[ωB97M-V//ωB97X-D3(BJ)] gas-phase reaction e + CrOCl2 → CrOCl + Cl⁺ + 2e (remark: not checked against measurements): thermochemical threshold energy at 0 K = 16.53 eV
[ωB97M(2)//PBE0-D3(BJ)] gas-phase reaction Sc(OiPr)3 + NH3 → Sc(NH2)(OiPr)2 + iPrOH (remark: not checked against measurements): reaction enthalpy at 298 K = 77.8 kJ/mol
[r2SCAN with semicore states] a-InGaZnO4 at a low density of 5.53 g/cm³, O atom (bonded to 1 Ga and 2 Zn at 1.79 to 1.99 Å), no defects, quench #3 (remark: such values missed their lab check; a learned potential made the glass): quadrupole coupling C_Q of ¹⁷O = 4.90 MHz
[r2SCAN-D4//ωB97X-D3(BJ)] gas-phase dissociative ionization e⁻ + TiCl3(StBu) → TiCl3⁺ + StBu + 2 e⁻ (remark: not checked against measurements): thermochemical threshold energy at 0 K = 11.65 eV
[CCSD(T)//ωB97X-D3(BJ)] dissociative electron attachment to gas-phase LaBr3 yielding LaBr2⁻ + Br (remark: not checked against measurements): thermochemical threshold energy at 0 K = 3.09 eV
[optB88-vdW//r2SCAN+rVV10] amorphous SiO2 with 4.1 OH per nm², reaction O-H* + HfCl4 → O-HfCl3* + HCl at a full inhibitor layer of butyl(dimethylamino)dimethylsilane (bound by SiMe2(nBu)(NMe2) + H* → SiC6H15* + C2H7N; 2.1 per nm²), less one molecule per cell,, 1.45 nm² cell (remark: not checked against measurements; one patch of a glass that a learned potential made; the slab has a lower form): transition-state energy (relative to the separated reactants) = -0.49 eV, activation barrier (from the adsorbed state) = 0.54 eV, shift of the transition-state energy by the inhibitor (inhibited less uninhibited surface, each at its best site) = 0.20 eV, reaction energy (from the separated reactants to the adsorbed products) = -0.86 eV, reaction energy (from the separated reactants to the separated products) = -0.50 eV
[r2SCAN+rVV10] bare AlN(10-10), band of the umbrella of CH3 bonded to Si (mixed with the umbrella of CH3 bonded to Al and Si; 2 modes per cell) at the reacting site after the step SiMe3(NMe2) → SiMe3* + NMe2*, 0.9 nm² cell (remark: not checked against measurements; the product may have lower forms): infrared intensity (per cell, field normal to the surface) = 12 km/mol
[DFT (PBEsol)] InP (F-43m), under a constant hydrostatic pressure of 4 GPa, in tension along [111], other stresses relaxed, stress and strain counted from the hydrostatic state: true tensile stress (at 15% tensile strain) = 15.4 GPa
[r2SCAN+rVV10] pristine rutile TiO2(110), etch step HF(g) → F (on 1 Ti) + H (on 1 O) (HF splitting its H-F bond, starting over Ti and O), periodic surface cell, 1.15 nm² in area (remark: sensitive to the slab's thickness): zero-point correction to the reaction energy (from the separated reactants to the product) = 0.09 eV
[ωB97M-V//ωB97X-D3(BJ)] gas-phase dissociation Zn(allyl)Me⁺ → Zn(allyl) + CH3⁺ (remark: not checked against measurements): dissociation energy at 0 K = 4.97 eV
[r2SCAN+rVV10//rev-vdW-DF2] decomposition of chemisorbed or physisorbed CHCNCH to surface-bound CHCNC and H on Al/Ir-terminated IrAl(110) (remark: not checked against measurements): reaction energy (each species adsorbed separately) = -0.01 eV
[HSE06-D3(BJ)//r2SCAN+rVV10] otherwise H-covered 4H-SiC(000-1), reaction BH2* → BH* + H* (decomposition of an adsorbed fragment; the group's H moves to a surface C atom that is two bonds from its site) at two neighbouring top atoms (C-BH2 and bare C), 0.98 nm² cell (remark: r2SCAN+rVV10 missed its lab check on barriers): activation barrier = 1.11 eV, reverse barrier = 1.18 eV
[hybrid DFT (HSE06)] V_O in a TaN(001)/m-HfO2(001)/TaN(001) stack, 2.0 Å from the outermost electrode layer at interface 1, site with 2 Hf + 1 Ta nearest neighbours, areal density 7.5×10¹³ cm⁻² (remark: one site in one model; the defect moves or rebonds away from this site; not checked against measurements): formation energy at the electrode's Fermi level (against O2 molecules) = 4.77 eV, scavenging energy to move this site's O into the electrode (negative if favourable) (between the electrode's inner atoms) = 2.70 eV, scavenging energy to move this site's O into the electrode (negative if favourable) (in a vacancy of N that the electrode already has) = 2.29 eV, energy to move this site's O to the nearer interface (negative if favourable) = -1.36 eV
[HSE06 at r2SCAN's lattice] monoclinic HfO2 (P21/c, no. 14), F substituting for O (F(O)), charge -1, at a 3-fold site of O, C1 symmetry, atom: the defect's F, with 3 Hf and 2 O as neighbours: single-atom (Einstein) wavenumber (stiffest axis, with all other atoms held) = 430 cm-1
[r2SCAN+rVV10//rev-vdW-DF2] SiI3OCH(CH3)2 adsorbed on the Si-terminated C54 TiSi2(111) surface (remark: the same calculation in rev-vdW-DF2 missed its lab check): adsorption energy (negative if bound) = -0.80 eV, formation energy (against CH4(g), H2O(g), SiH4(g), HI(g) and H2(g)) = -1.52 eV
[transition-state theory on ωB97M-V//PBE0-D3(BJ)] gas-phase reaction In(NHtBu)3 → In(NH2)(NHtBu)2 + Me2C=CH2 (remark: not checked against measurements): log10 of the high-pressure rate constant in s⁻¹ (200 °C) = -16.0, log10 of the high-pressure rate constant in s⁻¹ (300 °C) = -10.9, log10 of the high-pressure rate constant in s⁻¹ (400 °C) = -7.3